Simulation summary

When interstitial O in amorphous InGaZnO4 (cooled at 270 K/ps) (at a site where it rests at charge 0 as a peroxide ion, with O bonded to Ga at 1.98 Å, Ga at 2.12 Å, and O bonded to In at 2.09 Å, In at 2.22 Å) is calculated with DFT (r2SCAN) (remark: a learned potential made the glass; not checked against measurements, and a related check on crystals missed; a single hole may be bound too weakly; one site in one model; a lower form of another sort isn't counted; the holes would rather be in the valence band), the trap depth Ec − Et (-/2-) is 1.38 eV and the trap level Et − Ev (-/2-) is -0.14 eV. We ran DD-PBE0 on an O2 molecule at an interstitial site in amorphous InGaZnO with an In:Ga:Zn ratio of 2:1:1 (at a site beside a void where it rests at charge 0 as a triplet O2 molecule, with O bonded to In at 2.54 Å, In at 2.57 Å, and O bonded to no metal) (remark: a learned potential made the glass; not checked against measurements, and a related check on crystals missed; one site in one model; includes a lasting rearrangement of the glass) and found that its trap depth Ec − Et (0/2-) is 1.20 eV and its trap depth Ec − Et (-/2-) is 1.10 eV. When a-Ga2O3 with interstitial O (site optimized at q = 0 to a peroxide unit, with Ga neighbors 1.95 and 2.10 Å from one O and 1.93 and 2.01 Å from the other) is calculated with DFT (r2SCAN) (remark: a learned potential made the glass; not checked against measurements, and a related check on crystals missed; the RPA puts such levels lower in energy; one site in one model), the trap depth Ec − Et (0/2-) is 1.37 eV. When interstitial O in amorphous In-Ga-O with an In/Ga atomic ratio of 3/1 (where the defect of charge 0 is a peroxide species, first O coordinated to Ga at 1.90 Å and In at 2.24 and 2.45 Å, second to In at 2.18 and 2.28 Å) is calculated with hybrid DFT (HSE06) (remark: a learned potential made the glass; not checked against measurements, and a related check on crystals missed; a single hole may be bound too weakly; one site in one model), the trap depth Ec − Et (0/-) is -0.07 eV, the trap depth Ec − Et (-/2-) is 1.16 eV, the trap level Et − Ev (0/-) is 2.33 eV and the trap level Et − Ev (-/2-) is 1.10 eV. When an O2 molecule at an interstitial site in amorphous InGaZnO with an In:Ga:Zn ratio of 1:4:1 (site: beside a void, form at q = 0: triplet O2, metal bonds: none on the first O, In at 2.62 Å on the second O) is calculated with HSE06 (relaxed in HSE06) (remark: a learned potential made the glass; not checked against measurements, and a related check on crystals missed; one site in one model; includes a lasting rearrangement of the glass), the trap depth Ec − Et (0/2-) is 1.08 eV and the trap depth Ec − Et (0/-) is 1.29 eV. We ran hybrid DFT (HSE06) on oxygen interstitial (O_i) in a-In-Ga-Zn-O with In:Ga:Zn = 5:1:3 (site mean) (remark: a learned potential made the glass; not checked against measurements, and a related check on crystals missed; the RPA puts such levels lower in energy) and found that its trap depth Ec − Et (0/2-) is 0.72 eV. When N on O's site in amorphous In-Ga-Zn oxide (In:Ga:Zn = 5:1:6) (at an O site originally bonded to Zn at 1.91 Å, Zn at 1.93 Å, Zn at 1.94 Å, Zn at 1.98 Å) is calculated with DFT (r2SCAN) (remark: a learned potential made the glass; not checked against measurements, and a related check on crystals missed; a single hole may be bound too weakly; one site in one model; the holes would rather be in the valence band), the trap depth Ec − Et (+/0) is 1.19 eV and the trap level Et − Ev (+/0) is -0.08 eV. We ran DD-PBE0 on V_O defect in amorphous In-Zn oxide, In/Zn = 5/1 (174-atom cell, configuration 2) (remark: a learned potential made the glass; not checked against measurements) and found that its Ec − E(+2/0), lowest-energy site for each charge state is -0.13 eV.